Simulation summary

| compound | case | functional | remark | result |
|---|---|---|---|---|
| Rh self-diffusion along the coherent interface of Rh(111) with Ru(0001) | matched at 1:1 surface cells, rotated by 0°, Ru strained by -0.6% and -0.6% | r²SCAN | this method missed its lab check; an idealized interface | rhodium vacancy formation energy 1.79 eV; formation energy E_f of the Rh self-interstitial defect 6.39 eV |
| diffusion of Rh atoms in bulk Rh | - | r2SCAN+rVV10 | the same calculation in r2SCAN missed its lab check | rhodium vacancy formation energy 1.97 eV; formation energy E_f of the Rh self-interstitial defect 6.83 eV |
| Rh self-diffusion along the coincidence interface of Rh(111) with β-Si3N4(0001) | matched at 25:3 surface cells, rotated by 30°, Si3N4 strained by 2% and 2% | GGA-PBEsol | the same calculation in r2SCAN missed its lab check; an idealized interface | rhodium vacancy formation energy 0.74 eV; formation energy E_f of the Rh self-interstitial defect 1.31 eV |
| Rh self-diffusion along the coincidence interface of Rh(111) with two sheets of graphene | matched at 13:16 surface cells, rotated by 13.9°, graphene strained by -1.6% and -1.6% | rev-vdW-DF2 | the same calculation in r2SCAN missed its lab check; an idealized interface | rhodium vacancy formation energy 1.32 eV; formation energy E_f of the Rh self-interstitial defect 1.12 eV |
| Rh self-diffusion along the coincidence interface of Rh(111) with Si-terminated 3C-SiC(111) | matched at 4:3 surface cells, rotated by 30°, SiC strained by 0.7% and 0.7% | GGA-PBEsol | the same calculation in r2SCAN missed its lab check; an idealized interface; may depend on the cell's width | rhodium vacancy formation energy 1.68 eV |
| Rh self-diffusion along the coincidence interface of Rh(111) with Ti(0001) | matched at 16:13 surface cells, rotated by 13.9°, Ti strained by 1.6% and 1.6% | GGA-PBEsol | the same calculation in r2SCAN missed its lab check; an idealized interface; metastable, as the host can rebuild around the defect | rhodium vacancy formation energy 1.64 eV |
| Rh self-diffusion along the coincidence interface of Rh(111) with Ti-terminated TiN(111) | matched at 16:13 surface cells, rotated by 13.9°, TiN strained by -0.4% and -0.4% | r²SCAN | this method missed its lab check; an idealized interface | rhodium vacancy formation energy 1.39 eV; formation energy E_f of the Rh self-interstitial defect 4.72 eV |